Computed values

Within rev-vdW-DF2, atomic H on Cp-precovered Ir(211) (1.6 Cp/nm²) (periodic surface cell of 1.82 square nanometres) (remark: this method missed its lab check on clean surfaces) is found to have a formation energy referenced to gas-phase H₂ of -0.76 eV.